Q: What does PBE+D3(BJ) give for InGa2N3 (space group I-4m2)?
A: The calculated E_g^dir is 0.575 eV.